Ag<sub>2</sub>InBi<sub>3</sub> in Amm2, +0.5% (001) biaxial strain
functional: r²SCAN
longest Bi bond length in the first coordination shell: 3.586 Å

Au<sub>6</sub>Sn<sub>2</sub>Bi<sub>3</sub>Sb in Amm2, under uniaxial strain of -0.8% in the [001] direction
functional: r²SCAN
longest Bi bond length in the first coordination shell: 3.095 Å
mean transverse normal strain: 0.143 %

Sr<sub>2</sub>ZnPBi in Cmc2<sub>1</sub>, under an applied pressure of 4 GPa
functional: r²SCAN
longest Bi bond length in the first coordination shell: 3.342 Å
volumetric strain: -8.108 %

Sc<sub>8</sub>BiSbTe<sub>6</sub> in Fmm2, under uniaxial strain of +2% in the [010] direction
functional: r²SCAN
longest Bi bond length in the first coordination shell: 2.981 Å
mean transverse normal strain: -0.798 %

bismuthinite (Bi<sub>2</sub>S<sub>3</sub>), under uniaxial strain of -1% in the [001] direction
functional: r²SCAN+D3(BJ)
longest Bi bond length in the first coordination shell: 3.407 Å
mean transverse normal strain: 0.272 %

AuBiOS in Cmme
functional: r²SCAN
longest Bi bond length in the first coordination shell: 2.349 Å

In<sub>4</sub>Bi in P-3m1, shear strain of +3.6% between the [0001] and [11-20] directions
functional: r²SCAN
remark: doubtful: two programs disagree under PBEsol
longest Bi bond length in the first coordination shell: 3.478 Å

CaLa2CoBi in Imma
functional: r²SCAN
longest Bi bond length in the first coordination shell: 3.806 Å

LaBiO4 in C2/c, +0.5% uniaxial strain along [010]
functional: HSE
longest Bi bond length in the first coordination shell: 2.352 Å
mean transverse normal strain: -0.148 %

BiO<sub>2</sub> in C2/c, +1.5% (100) biaxial strain
functional: HSE
longest Bi bond length in the first coordination shell: 2.328 Å
ε<sub>zz</sub> (z normal to the (100) plane): 1.389 %

Bi in Pnma
functional: GGA-PBEsol
longest Bi bond length in the first coordination shell: 3.236 Å

Cu<sub>3</sub>In<sub>2</sub>Bi in Amm2, under an applied pressure of 2.5 GPa
functional: r²SCAN
longest Bi bond length in the first coordination shell: 3.032 Å
volumetric strain: -3.873 %

BaSrBi<sub>4</sub>O<sub>12</sub> in C2/m, +1.6% (001) biaxial strain
functional: r²SCAN
longest Bi bond length in the first coordination shell: 2.151 Å
ε<sub>zz</sub> (z normal to the (001) plane): -1.788 %